r2SCAN meta-GGA predicts that Ba3Sr4Gd3Lu3NiTe12 (No. 146) has a density of 6.02 g/cm³ and a cohesive energy of 4.37 eV/atom.